MgTi2Cr [P4/mmm], on the lattice of MgTi2Mo | N12 | density of states within about 0.2 eV of the Fermi energy: 1.183 states/eV per atom | average v<sub>F</sub>: 1.998 10⁵ m/s
Pb<sub>2</sub>SnSSe<sub>2</sub> [P-3m1, #164], under biaxial strain of -2% in the (10-10) plane | vdW-DF2 | V/N: 30.8 Å3/atom
Ca2PdSn [P4/mmm] | GGA-PBEsol | out-of-plane (c-axis) ρλ product: 37.10 10⁻¹⁶ Ω m² | polycrystalline Poisson's ratio ν (Hill average): 0.284 | longitudinal sound velocity v<sub>l</sub> (polycrystalline): 3.964 km s⁻¹ | speed of sound (shear waves, polycrystal): 2.178 km s⁻¹ | Debye temperature from elastic wave velocities: 250.9 K
YScIn<sub>2</sub>N<sub>4</sub> [P4mm, #99] | HISS | single-crystal elastic constant C13: 143.4 GPa | single-crystal elastic constant C33: 346.2 GPa | single-crystal elastic constant C44: 152.3 GPa | polycrystalline Poisson's ratio ν (Hill average): 0.236 | longitudinal sound velocity v<sub>l</sub> (polycrystalline): 7.323 km s⁻¹ | speed of sound (shear waves, polycrystal): 4.304 km s⁻¹
W<sub>3</sub>Ir [Pm-3n, #223] | optB88-vdW | lowest zone-center optical phonon frequency (negative if imaginary): 79.42 1/cm
Hf<sub>2</sub>Ta<sub>3</sub>VC<sub>6</sub> [P-3m1, #164] | r2SCAN meta-GGA | ΔH<sub>f</sub>: -0.85 eV/atom
ordered GaTe<sub>0.5</sub>Se<sub>0.5</sub> [Pm, #6] | r2SCAN+D3(BJ) | hole effective mass (harmonic mean over directions): 0.287 mₑ | Hill-averaged shear modulus G<sub>H</sub>: 17.57 GPa | aggregate Young's modulus Y (VRH): 43.72 GPa | highest zone-center phonon frequency of the computed cell: 303.9 1/cm | alloy formation enthalpy from the R3m parent compounds GaSe and GaTe: 14.53 meV/atom | polycrystalline Poisson's ratio ν (Hill average): 0.244
BaAlSn [P-6m2] | GGA-PBEsol (remark: without LO-TO splitting) | highest-frequency Γ mode without LO–TO splitting: 308 1/cm